Computed values

SrAl$_2$Te$_2$Se$_2$ (#66)
functional: HSE06 hybrid DFT
calculated smallest direct gap: 3.01 eV
calculated E$_g$^SOC: 2.84 eV

Pb$_4$Bi$_2$Se$_7$ (#12), neutral missing Bi atom ($\mathrm{v_{Bi}}$)
functional: r2SCAN+rVV10
vacancy-induced Δμ$_{tot}$: 0.00 μB

KRhCd$_3$ (#74), (101) surface
functional: r2SCAN+rVV10
remark: perhaps lowered by a distortion
surface formation energy: 0.72 J/m²

ThNb$_2$N$_4$ (#63), (110) surface
functional: r2SCAN meta-GGA
work function Φ: 3.17 eV

Ce2Nd2O7 (Fd-3m)
functional: r2SCAN+rVV10
remark: 4f moments left out
net magnetic moment μ: 0.00 μ_B/atom

MnGe$_2$Te$_4$ (#166)
functional: r2SCAN+U+rVV10
maximum local moment m$_{max}$: 4.28 μB
magnetic polarization J: 0.00 T
magnitude of the spin polarisation P at the Fermi energy: 0.00 %
lowest energy among non-FM spin configurations, referenced to FM: -30 meV per magnetic atom

LaYO$_2$(O$_2$) (#8)
functional: r2SCAN meta-GGA
cell volume per atom: 14.1 A^3/atom

Ca$_{16}$AlV$_{15}$O$_{48}$ (#2)
functional: r2SCAN+U
cell volume per atom: 10.7 A^3/atom